Calculations on trigonal Al6Cu2Pt [P-3m1] with PBEsol yield a lattice parameter a of 4.082 Å and a c-axis lattice parameter of 10.10 Å.
With PBEsol, we obtain for the (11-20) facet of trigonal AlGaInAs3 [P3m1] (8.1 Å thick) an E_vac − E_VBM of 5.1 eV.
Calculations on a Ni-for-Co substitution (Ni_Co) in fluorite-type cobalt disilicide (sublattice concentration 1/8) with r2SCAN yield a lattice parameter a of 5.318 Å, an average bond length at the dopant site (8 nearest neighbors) of 2.327 Å and a relative change in volume per atom of 0.272 %.
With HSE06, we obtain for a Ti-for-Zr substitution (Ti_Zr) in trigonal SnZrS4 [P-3m1] (sublattice concentration 1/4) a calculated largest energy gap near the Fermi level of 1.449 eV and a calculated HOMO-LUMO gap of 1.449 eV.
Calculations on PdNiGe2 [Pmc21] with r2SCAN yield a mean density of states in a window of roughly ±0.2 eV centred on EF of 0.296 states/eV per atom.
With PBEsol, we obtain for a P-for-Te substitution (P_Te) in trigonal ordered ZnSe0.5Te0.5 [P3m1] (sublattice concentration 1/9) an energy of substitution of 0.8 eV.
Calculations on the (010) facet of orthorhombic Ti3CN2 [Immm] (8.5 Å thick) with optB88-vdW (remark: doubtful: it includes the strain energy of another functional's geometry) yield an E_surf of 1.6 J/m².
With PBEsol, we obtain for the (010) facet of α-calcium dihydride (7.1 Å thick) an E_surf of 0.8 J/m².
Calculations on rhombohedral InYSc2O6 [R3] with SevenNet-l3i5 (machine-learned potential) yield a polycrystalline shear wave velocity of 3.599 km s⁻¹ and a Debye temperature (elastic) of 510.8 K.
With PBE, we obtain for antifluorite Na2Se [Fm-3m] an orientationally averaged electronic relative permittivity εr,∞ of 3.919, a direction-averaged n(0) of 1.980 and an optical birefringence (extraordinary minus ordinary) of 0.000.
Calculations on sulvanite Cu3VS4 [P-43m] with PBEsol yield an electron effective mass m* of 1.66 m0.
With PBE, we obtain for the (11-20) surface of InAlSb2 [R3m] (9.1 Å film) a calculated band gap of 0.9 eV.
Calculations on tetragonal CaSrSbI [P4/mmm] with PET-MAD-S 1.6+D3(BJ) (machine-learned potential) (remark: without LO-TO splitting) yield a top zone-centre optical mode of 178 1/cm.
Calculations on a neutral Na vacancy (V_Na) in rhombohedral Na2FBr [R-3m] (supercell size: 52 atoms, reference: pure elements) with PBE (remark: doubtful: it includes the strain energy of another functional's geometry) yield a ΔEf of 3.2 eV.
Calculations on Se substituting for Br in a sheet of Ge2PBr (1 in 8) with PBEsol yield an energy of substitution of 1.1 eV.
Calculations on orthorhombic ZnBe3O4 [Amm2] with LDA yield an electron effective mass m* of 0.46 m0.